First-principles data

HfMnP (Pnma) / PBE with spin-orbit coupling, self-consistent / self-consistent PBE magnetocrystalline anisotropy constant K 0.14 MJ/m³ / MCA energy per magnetic site (SCF, PBE) 0.037 meV